When Nb_Si in zinc-blende Ge0.5Si0.5 in F-43m is calculated with DD-RSH-CAM, the zero-phonon line (ZPL) for hole capture at q = -1 is 0.51 eV.
We ran r2SCAN ΔSCF on r2SCAN+rVV10 geometries on a C atom (bonded to 3 H and N; one of 4 alike) of intact adsorbed SiMe2(NMe2)2 on clean (10-10)-oriented AlN surface (coverage 1.08 per nm²) (remark: its lab check passed, but had no case like this; at best metastable, as a reacted form is lower) and found that its C 1s XPS binding energy referred to the vacuum level of the surface before adsorption and calibrated to a single measured peak is 291.49 eV.
When dissociative electron attachment to gas-phase SiH(vinyl) yielding C2H3⁻ and neutral SiH is calculated with B2GP-PLYP-D3(BJ)//ωB97X-D3(BJ) (remark: not checked against measurements), the thermochemical threshold at 0 K is 2.99 eV.
When the dissociation step *Mo(C2H5)F → *MoF + *C2H5 on the (110) facet of Mo is calculated with RPBE//rev-vdW-DF2 (remark: this method puts whole depositions too far uphill), the reaction energy for separately adsorbed reactants and products is -0.03 eV.
We ran harmonic transition-state theory on RPBE//rev-vdW-DF2 on the reaction SiH3OH* → SiH2OH* + H* on Si-terminated Mo3Si(110) (remark: no saddle was found on the path) and found that its log₁₀ of the forward rate constant kf (s⁻¹) at 200 °C is 10.5, its log₁₀ of the forward rate constant kf (s⁻¹) at 300 °C is 11.0, its log₁₀ of the forward rate constant kf (s⁻¹) at 400 °C is 11.4, its log10 of the site-normalized backward rate constant in s⁻¹ at unit coverages, 300 °C is 13.1 and its log10 of the reaction probability per gas-surface collision at 300 °C is 0.0.
When the gas-phase dissociative ionization e⁻ + CF3CH=CHCF3 → CF3CHCH + CF3⁺ + 2 e⁻ (parent molecule: (E)-1,1,1,4,4,4-hexafluoro-2-butene) is calculated with CCSD(T)//ωB97X-D3(BJ), the thermochemical threshold at 0 K is 13.71 eV.
We ran LAK + Boltzmann transport with a constant mean free path on cubic Cu3AsS4 in P-43m (r2SCAN structure) (remark: not checked against measurements) and found that its transverse orbital magnetoresistance Δρ/ρ at Bλ = 100 T nm (averaged over three axes) is 1.8 %, its transverse orbital magnetoresistance Δρ/ρ at Bλ = 1000 T nm (averaged over three axes) is 59 %, its longitudinal orbital magnetoresistance Δρ/ρ at Bℓ = 100 T nm, averaged over three axes is 1.5 % and its longitudinal orbital magnetoresistance Δρ/ρ at Bℓ = 1000 T nm, averaged over three axes is 26 %.
We ran r²SCAN on a near-interface N dangling bond back-bonded to three Ga for Si3N4 on polar GaN faces (1.0 Å into the GaN from interface 2, the N face, (000-1), of GaN against Si3N4, total charge +1, reaction: N-H + H on an anion → bare N + H2) (remark: one path at one site in one model; the bonds that change differ from those named; the end was held apart, and is no minimum; a lower spin state wasn't relaxed; not checked against measurements) and found that its energy of the reaction end point, taking the isolated charge-neutral dangling bond plus H2(g) plus a hole at the GaN VBM as zero is -0.35 eV.